We ran DFT-PBEsol on β-Sn [I41/amd] and found that its resistivity ρ at 300 K is 10 micro-ohm cm. Experimentally, it has a resistivity of 10.9 μΩ cm (printed as conductivity).
We ran BEEF-vdW on In2YKI5Cl [P1, triclinic] and found that its formation energy from the elements is -1.4 eV atom⁻¹.
When Nb2CSb [R-3m] is calculated with DFT (r2SCAN), the formation energy from the elements is -0.5 eV atom⁻¹.
We ran PBEsol0 on spinel Ni2GeO4 (under biaxial strain of -2% in the (001) plane) and found that its magnetic moment per atom is 0.6 Bohr magnetons per atom.
We ran DFT-PBEsol on MgLi2I4 [C2/m, monoclinic] (remark: without LO-TO splitting) and found that its highest Γ-point phonon frequency is 324 cm-1.
When ordered Ga0.25Al0.75N [P3m1, trigonal] (under 15 GPa pressure) is calculated with DFT (r2SCAN), the lattice parameter a is 3.062 angstrom, the c-axis lattice parameter is 9.845 angstrom, the density ρ is 4.293 g/cm3, the mean distance to the closest neighbouring atom is 1.859 angstrom, the minimum first-shell coordination distance d_min of Ga is 1.886 angstrom and the longest Ga–X distance (X = first-shell neighbor) is 1.927 angstrom.
When BiCu3S4 [I-42m, tetragonal] (constrained to the Cu3SbS4 lattice) is calculated with DFT (r2SCAN), the electronic DOS in a window of about ±0.2 eV centered on the Fermi energy is 0.553 states/eV per atom.
We ran DFT-PBEsol on CuSi2P3 [Imm2, orthorhombic] (under biaxial strain of -3% in the (100) plane) (remark: without LO-TO splitting) and found that its highest Γ-point phonon frequency is 545 cm-1.
When TiRbFrCl6 [F-43m, cubic] (constrained to the FrCsTiCl6 lattice) is calculated with optB86b-vdW, the computed band gap Eg is 2.2 eV.
We ran MACE-MPA-0 (machine-learned potential) on Bi3AgO6 [P2/m, monoclinic] (remark: without LO-TO splitting) and found that its highest Γ-point phonon frequency is 522 cm-1.
When PbSc2Sb [R-3m, rhombohedral] is calculated with DFT (r2SCAN), the computed band gap Eg is 0.0 eV.
When MnNaSe2 [I-4m2, tetragonal] is calculated with hybrid DFT (HSE06) (remark: doubtful: it relaxed to a cell whose proportions differ from the given one's by over 8%), the electronic DOS in a window of about ±0.2 eV centered on the Fermi energy is 0.265 states/eV per atom, the spin polarisation in the vicinity of the Fermi level is 99.88 % and the maximum local spin moment is 4.364 μ_B.